formula  space group  system  method  result
V3Ru4Zn  R-3m  (11-20) surface, 4.2 Å film  r2SCAN  mean distance to the closest neighbouring atom 2.410 angstrom; extent of the slab's atomic coordinates along the surface normal 2.704 angstrom; shortest interatomic contact 2.317 angstrom
Ta3WMn2  -  (101) film, about 12 Å thick ({310} on the underlying cubic axes)  HISS  total magnetic moment per atom 0.35 μB per atom